We ran PBEsol on Ca2Ir2Al (Immm) (ε_[001] = -0.75%, uniaxial) and found that its mean atomic volume is 20.0 A^3/atom.